Simulation summary

When V$_{3}$RhGaTe$_{8}$ (R3m) is calculated with SevenNet-0 (machine-learned potential), the lowest optical phonon frequency at Γ (imaginary shown as negative) is 52.39 cm⁻¹.